Calculated properties

[DD-RSH-CAM] ordered Hf0.5Zr0.5O2 (space group P21, monoclinic), point defect Ge_Hf, chemically ordered alloy (remark: the carriers may be the host's own; a charge may not be stable): transition level above valence band (+2/0) = 1.64 eV, transition level below conduction band (+2/0) = 5.10 eV
[B2GP-PLYP-D3(BJ)//ωB97X-D3(BJ)] ion-pair production in the gas phase (e + SbFBr2 → SbBr2⁺ + F⁻ + e) (remark: not checked against measurements): thermochemical threshold energy at 0 K = 9.19 eV
[harmonic transition-state theory on RPBE//rev-vdW-DF2] surface reaction O2(ad) → 2 O(ad) on Ru(0001) with coadsorbed cyclopentadienyl at 1.3 nm⁻², surface cell area 1.59 nm² (remark: an adsorbed state may be short-lived; it may split as it lands): log10 of the forward rate constant in s⁻¹ (200 °C) = 13.0, log10 of the forward rate constant in s⁻¹ (300 °C) = 13.0, log10 of the forward rate constant in s⁻¹ (400 °C) = 13.0
[r2SCAN] NiAl (space group Pm-3m), in hydrostatic tension: hydrostatic tensile stress (at 0.8% mean linear strain) = 4.03 GPa, hydrostatic tensile stress (at 2% mean linear strain) = 9.25 GPa, hydrostatic tensile stress (at 4% mean linear strain) = 16.1 GPa, hydrostatic tensile stress (at 6% mean linear strain) = 21.2 GPa, hydrostatic tensile stress (at 8% mean linear strain) = 24.8 GPa
[rev-vdW-DF2] the reaction SiI3N(C(CH3)(NCH3))(CH3)* → SiI2N(C(CH3)(NCH3))(CH3)* + I* on Ru/Si-terminated CsCl-type RuSi(110) (remark: this method missed its lab check; a lower, chelated state may have been missed): activation barrier from the adsorbed reactant = 0.10 eV
[rev-vdW-DF2] Al(C2H5)Cp adsorbed on Al/Co-terminated CoAl(110): net Bader charge on the adsorbate = -0.33 e, work function change on adsorption (one adsorbate per 0.91 nm²) = -0.79 eV, highest harmonic wavenumber of the adsorbate = 3042 cm-1
[r²SCAN+rVV10] ZrCl4 adsorbed on a free monolayer of MoS2, coverage 0.72 per nm², intact: net Bader charge on the adsorbate = -0.01 e, vacuum level shift on adsorption = 0.06 eV
[RPBE//rev-vdW-DF2] atomic I adsorbed on Mo/Si-terminated tetragonal MoSi2(110) (remark: the same calculation in rev-vdW-DF2 missed its lab check on binding energies): harmonic free energy of adsorption at 10 Pa (200 °C) = -1.35 eV, harmonic free energy of adsorption at 10 Pa (300 °C) = -1.15 eV, harmonic free energy of adsorption at 10 Pa (400 °C) = -0.95 eV
[r²SCAN ΔSCF on r²SCAN+rVV10 geometries] bare Si(100), with buckled dimers (p(2×2)), Hf atom (bonded to 4 I, and to 2 Si of the surface) of intact adsorbed HfI4, coverage 0.85 per nm² (remark: not checked against measurements; less sure, as electrons probably drifted into a level that the hole pulls down; less sure for a transition metal in a compound): core-level Hf 4f7/2 binding-energy shift (relative to Hf bonded to 4 I in gaseous HfI4) = -2.34 eV, final-state (screening) part of the Hf 4f7/2 shift (relative to Hf bonded to 4 I in gaseous HfI4) = -1.96 eV
[r²SCAN-D4//ωB97X-D3(BJ)] the gas-phase dissociative ionization e⁻ + ScCl2(OiPr) → ScCl2 + OiPr⁺ (rearranged) + 2 e⁻ (remark: not checked against measurements): thermochemical threshold energy at 0 K = 10.76 eV
[r²SCAN ΔSCF on r²SCAN+rVV10 geometries] a-InGaZnO4 functionalized with OH at 6.9 groups/nm², N atom (bonded to H and 2 C, and to Ga of the surface; donating an H bond to O) of intact adsorbed HNMe2, surface concentration Γ = 0.86 nm⁻² (remark: its lab check passed, but had no case like this; one small patch, and a learned potential made the glass; the surface is metastable, as it has a lower form): core-level N 1s binding energy (from the vacuum level of the adsorbate-free surface, calibrated to one measured line) = 405.03 eV
[ωB97X-D3(BJ)] gaseous nBuNH2, name: butylamine: Hirshfeld charge on the CH3 group = 0.00 e, least positive Hirshfeld charge on one CH2 group = 0.00 e, most positive Hirshfeld charge on one CH2 group = 0.06 e, Hirshfeld charge on the NH2 group = -0.05 e
[HSE06 on r²SCAN geometries] amorphous indium gallium zinc oxide with an atomic ratio of In:Ga:Zn = 3:2:1, O atom (neighbours Zn at 2.01 Å (which has 4 O), In at 2.14 Å (6 O), In at 2.16 Å (5 O), Ga at 2.32 Å (4 O); 2.41 Å from the defect) at an O vacancy (charge +1; the missing O was bonded to 1 In, 1 Ga and 2 Zn; nearest metals Ga at 1.9 Å, Zn at 2.2 Å, Zn at 2.2 Å, In at 2.4 Å and In at 3.5 Å) (remark: not checked against measurements; a learned potential made the glass; it may ionize in a larger cell; this form is never the stable one in HSE06): isotropic ¹⁷O hyperfine coupling = -84.0 MHz, principal ¹⁷O hyperfine value (smallest in size) = -68.0 MHz, principal ¹⁷O hyperfine value (middle in size) = -68.0 MHz, principal ¹⁷O hyperfine value (largest in size) = -117 MHz
[r²SCAN on r²SCAN+rVV10 geometries] AlN(0001), with three F for every four top Al atoms, surface F atom (bonded to Al, and to Si of the adsorbate; level with the adsorbate-free surface's top heavy atom) beside reacted SiCl4 (split into Cl3Si (on F) and Cl (on Al)), coverage 1.00 per nm² (remark: the slab has an unscreened polarization field; other products may be lower): Bader charge of F (ground state) = -0.89 e, Bader charge of F (with the core hole, counting its charge) = -0.10 e
[r2SCAN] β-trisilicon tetranitride (space group P63/m, hexagonal), P_Si-V_Si pair, q = -3, point group Cs (remark: further local modes may be missing): bond length P-N (the shortest at the defect) = 1.502 Å, net spin moment = 0 μB
[rev-vdW-DF2] W_5/ML-MoTe2 (ML = monolayer), minimum-energy configuration found, non-reacted with the surface (remark: the same calculation in r2SCAN+rVV10 missed its lab check; rests on an intact structure that is metastable against reacting with the surface): energy to split into adsorbed clusters of 3 and 2 atoms = 6.03 eV
[rev-vdW-DF2 with spin-orbit coupling] bilayer MoSSe with the S–S interface (Se–Mo–S/S–Mo–Se) and AbA BcB stacking, stacking listed bottom to top, anions in uppercase (remark: not checked against measurements): valence band maximum relative to the vacuum above (at Γ) = -4.872 eV, share of the valence band maximum on layer 1 from the bottom = 47 %, share of the valence band maximum on layer 2 from the bottom = 53 %, conduction band minimum relative to the vacuum above (at 0.55 of the way from Γ to K) = -3.980 eV, share of the conduction band minimum on layer 1 from the bottom = 65 %, share of the conduction band minimum on layer 2 from the bottom = 35 %
[LAK ΔSCF on r²SCAN geometries] amorphous In-Zn oxide (In:Zn = 1:1), Zn atom (neighbours O at 1.92, 1.95 and 2.06 Å; H at 1.73 Å; nearest metal Zn at 2.83 Å; 1.73 Å from the defect) at an O vacancy holding one H (charge +1; as H on metal; the missing O was bonded to 3 In and 1 Zn; nearest metals Zn at 2.0 Å, In at 2.2 Å, In at 2.2 Å, In at 2.7 Å and Zn at 3.3 Å) (remark: not checked against measurements; a learned potential made the glass; without the cell's charged background, about 0.2 eV higher per unit of positive charge): core-level Zn 2p binding-energy shift (relative to its element's mean in the defect-free film) = 0.30 eV
[ωB97X-D3(BJ)] gaseous ZrH2⁻, doublet, anion of: zirconium dihydride: Zr-H distance (center to ligand) = 1.935 Å, H-Zr-H angle = 133 degrees
[harmonic transition-state theory on r²SCAN+rVV10//rev-vdW-DF2] the reaction RuH(PF3)* → RuH* + PF3* on Al-terminated RuAl(100) (remark: the same calculation in rev-vdW-DF2 missed its lab check on barriers; an adsorbate has partly split): log10 of the backward rate constant in s⁻¹ (300 °C, per site at unit coverages) = 1.9
[r²SCAN+rVV10] initially bare bixbyite In2O3(111), after replacing 0.6 O per nm² by 2 Cl each, reaction O(surface) + Cl2(g) → 2 Cl(surface) + 1/2 O2(g), 1.78 nm² cell (remark: not checked against measurements): mean reaction energy (from zero up to this coverage) = -2.70 eV
[r2SCAN] 4H-carborundum, point defect B_i, total magnetic moment 1 μB for q = 0 and 0 μB for q = -1 (remark: one charge is never the lowest (negative U); such values missed their lab check): relaxation energy (charge 0, from the geometry of charge -1) = 0.66 eV, Huang Rhys factor (charge 0, from the geometry of charge -1) = 18, effective phonon energy (charge 0, along the 0/-1 configuration coordinate) = 34 meV, relaxation energy (charge -1, from the geometry of charge 0) = 0.85 eV, Huang Rhys factor (charge -1, from the geometry of charge 0) = 13, effective phonon energy (charge -1, along the 0/-1 configuration coordinate) = 64 meV
[DD-PBE0 on r²SCAN+rVV10 geometries] anatase TiO2 with 1 Zn for Ti and 1 interstitial Zn in 8 formula units, lowest arrangement found, stress-free, space group P1 (remark: not checked against measurements): calculated band gap = 3.53 eV
[CCSD(T)//PBE0-D3(BJ)] gas-phase reaction Ni(CO)3(PMe3) → Ni(CO)3 + PMe3 (remark: the program warned about an electronic state): bond dissociation enthalpy at 298 K = 151.6 kJ/mol